crystal & symmetry & method & calculated direct band gap [eV] \\
\hline
Cs2AgSbCl6 double perovskite & Fm-3m & HSE06@PBE & 3.309 \\